Simulation summary

- NaH$_{3}$N$_{3}$C$_{3}$O$_{3}$Cl in R3m, under biaxial strain of -2.25% in the (0001) plane: r²SCAN+D4 minimum optical phonon frequency ω$_{min}$ at the Γ point (imaginary modes negative) 19.19 1/cm, average electronic part of the relative permittivity 2.344, static refractive index n(0) averaged over directions 1.531, n$_{e}$ − n$_{o}$ -0.239
- Cs$_{2}$KMoBrF$_{5}$ in I4mm, under biaxial strain of +3% in the (001) plane: DFT-r2SCAN minimum optical phonon frequency ω$_{min}$ at the Γ point (imaginary modes negative) 44.05 1/cm
- Ga4BP5 in I-4: DFT-r2SCAN minimum optical phonon frequency ω$_{min}$ at the Γ point (imaginary modes negative) 131.6 1/cm, direction-averaged lattice contribution to the thermal conductivity at 300 K 42.08 W/(m K), lattice thermal conductivity perpendicular to the c axis at 300 K 42.30 W/(m K), c-axis lattice thermal conductivity at 300 K 41.65 W/(m K), directionally averaged lattice thermal conductivity at 300 K without isotope scattering 43.99 W/(m K)
- InSbS$_{3}$ in Cmc2$_{1}$, in the InAsS$_{3}$ lattice: r²SCAN+D3(BJ) minimum optical phonon frequency ω$_{min}$ at the Γ point (imaginary modes negative) 46.40 1/cm